DFT results

Calculations on an ordered monolayer of the alkyne C20H38 (R-C≡CH → RCC* + ½ H2, R = octadecyl) on bare Cu(100) (3.94 molecules per nm², 1 per cell) with BEEF-vdW on rev-vdW-DF2 geometries (remark: not checked against measurements) yield a reaction energy per molecule relative to the uncoated surface and gas-phase molecules (negative = favorable) of -1.73 eV and a WF of the uncoated surface of 4.73 eV.